Simulation summary

| formula | space group | system | theory | result |
|---|---|---|---|---|
| Ba₂SeH₂ | No. 139 | - | HSE06 hybrid DFT | lattice constant a 4.182 Å; lattice constant c 13.82 Å; density 4.885 g/cm³; mean distance to the nearest neighbour 2.804 Å; shortest distance from Ba to its first shell of neighbours 2.632 Å; longest distance from Ba to its first shell of neighbours 2.632 Å |
| BaCoC2O6 | R-3m | no spin | r2SCAN meta-GGA | lattice constant a 4.937 Å; lattice constant c 16.58 Å; density 4.503 g/cm³; mean distance to the nearest neighbour 1.521 Å |
| In2ZrCl6 | P-31m | at 1.5 GPa | r2SCAN+rVV10 | lattice constant a 7.371 Å; lattice constant c 5.501 Å; density 3.423 g/cm³; mean distance to the nearest neighbour 2.598 Å; shortest distance from Zr to its first shell of neighbours 2.474 Å; longest distance from Zr to its first shell of neighbours 2.474 Å |
| Ge3Si6C | R3m | +2% biaxial strain in the (0001) plane | r2SCAN meta-GGA | lattice constant a 3.836 Å; lattice constant c 45.90 Å; density 3.393 g/cm³; mean distance to the nearest neighbour 2.259 Å; shortest distance from Si to its first shell of neighbours 1.908 Å; longest distance from Si to its first shell of neighbours 2.394 Å |
| Rh₃Zr₂Y₂ | No. 166 | -0.5% biaxial strain in the (0001) plane | r2SCAN meta-GGA | lattice constant a 4.573 Å; lattice constant c 24.69 Å; density 7.450 g/cm³; mean distance to the nearest neighbour 2.812 Å; shortest distance from Rh to its first shell of neighbours 2.754 Å; longest distance from Rh to its first shell of neighbours 3.395 Å |
| Ni₃RuGe₂Si₂ | No. 38 | -2% uniaxial strain along [010] | r2SCAN meta-GGA | lattice constant a 3.124 Å; lattice constant b 6.597 Å; lattice constant c 9.748 Å; density 7.912 g/cm³; mean distance to the nearest neighbour 2.362 Å; shortest distance from Ge to its first shell of neighbours 2.379 Å |
| Ti3PbO | Pm-3m | - | r2SCAN meta-GGA | lattice constant a 4.254 Å; density 7.914 g/cm³; mean distance to the nearest neighbour 2.303 Å |
| CdZrO₃ (cadmium zirconate) | No. 148 | at 6 GPa | r2SCAN meta-GGA | lattice constant a 5.524 Å; lattice constant c 14.61 Å; density 6.495 g/cm³; mean distance to the nearest neighbour 2.072 Å; mean distance from the Zr site to its 6 nearest neighbours 2.102 Å |